1. HfZrGe2O8 in I-4m2: GGA-PBEsol harmonic average of the effective mass of holes over crystal directions 2.330 m₀